Simulation summary

Formula  Space group  Functional  Result
strontium amide  I41/amd, #141  r2SCAN  density of states effective mass for electrons 0.48 m_0; effective conduction band density of states (300 K) 8.2e+18 cm^-3; CB1–CB2 separation 2.35 eV; effective mass of a hole (m*h) 1.4 m_0; hole DOS effective mass 5.3 m_0; effective density of states at the valence band edge at 300 K 3e+20 cm^-3
Tl3VCl7  Cm, #8  r2SCAN+U+rVV10  density of states effective mass for electrons 2.7 m_0; effective conduction band density of states (300 K) 1.1e+20 cm^-3; energy separation to the next conduction band of the same spin 0.11 eV; opposite-spin CB edge relative to the overall CB minimum 1.17 eV; effective mass of a hole (m*h) 1.3 m_0; hole DOS effective mass 2.7 m_0
rubidium stannate  Cmcm, #63  r2SCAN  density of states effective mass for electrons 0.41 m_0; effective conduction band density of states (300 K) 6.6e+18 cm^-3; CB1–CB2 separation 2.88 eV; effective mass of a hole (m*h) 4.3 m_0; hole DOS effective mass 5.5 m_0; effective density of states at the valence band edge at 300 K 3.2e+20 cm^-3
Ba3(BO3)P  P63/mmc, #194  r2SCAN  density of states effective mass for electrons 1.8 m_0; effective conduction band density of states (300 K) 5.9e+19 cm^-3; CB1–CB2 separation 0.00 eV; effective mass of a hole (m*h) 0.80 m_0; hole DOS effective mass 4.1 m_0; effective density of states at the valence band edge at 300 K 2.1e+20 cm^-3
VP4O12  C2/c, #15  r2SCAN+U  density of states effective mass for electrons 14 m_0; effective conduction band density of states (300 K) 1.3e+21 cm^-3; energy separation to the next conduction band of the same spin 0.11 eV; effective mass of a hole (m*h) 47 m_0; hole DOS effective mass 21 m_0; effective density of states at the valence band edge at 300 K 2.4e+21 cm^-3
RbPaOSe2  P21/m, #11  r2SCAN+rVV10  density of states effective mass for electrons 22 m_0; effective conduction band density of states (300 K) 2.7e+21 cm^-3; CB1–CB2 separation 0.00 eV; effective mass of a hole (m*h) 4.8 m_0; hole DOS effective mass 7.8 m_0; effective density of states at the valence band edge at 300 K 5.4e+20 cm^-3
ZnVO3  P-1  r2SCAN+U  density of states effective mass for electrons 3.4 m_0; effective conduction band density of states (300 K) 1.6e+20 cm^-3; energy separation to the next conduction band of the same spin 0.20 eV; opposite-spin CB edge relative to the overall CB minimum 0.71 eV; effective mass of a hole (m*h) 7.3 m_0; hole DOS effective mass 9.3 m_0
RbNaPtF6  P312, #149  r2SCAN  density of states effective mass for electrons 24 m_0; effective conduction band density of states (300 K) 3e+21 cm^-3; CB1–CB2 separation 0.00 eV; effective mass of a hole (m*h) 28 m_0; hole DOS effective mass 35 m_0; effective density of states at the valence band edge at 300 K 5.2e+21 cm^-3
TiVO4  C2221, #20  r2SCAN+U  density of states effective mass for electrons 1.1 m_0; effective conduction band density of states (300 K) 2.8e+19 cm^-3; energy separation to the next conduction band of the same spin 1.29 eV; opposite-spin CB edge relative to the overall CB minimum 0.83 eV; effective mass of a hole (m*h) 1.3 m_0; hole DOS effective mass 0.97 m_0
LiAcNbN3  C2/c, #15  r2SCAN  density of states effective mass for electrons 0.57 m_0; effective conduction band density of states (300 K) 1.1e+19 cm^-3; CB1–CB2 separation 0.92 eV; effective mass of a hole (m*h) 1.1 m_0; hole DOS effective mass 1.2 m_0; effective density of states at the valence band edge at 300 K 3.2e+19 cm^-3
matlockite-type barium chloride fluoride  P4/nmm, #129  r2SCAN  density of states effective mass for electrons 0.58 m_0; effective conduction band density of states (300 K) 1.1e+19 cm^-3; CB1–CB2 separation 0.98 eV; effective mass of a hole (m*h) 3.1 m_0; hole DOS effective mass 3.3 m_0; effective density of states at the valence band edge at 300 K 1.5e+20 cm^-3
C18H15NO5  Cc, #9  r2SCAN+rVV10  density of states effective mass for electrons 13 m_0; effective conduction band density of states (300 K) 1.2e+21 cm^-3; CB1–CB2 separation 0.00 eV; hole DOS effective mass 19 m_0; effective density of states at the valence band edge at 300 K 2.1e+21 cm^-3; splitting of the top two valence bands 0.00 eV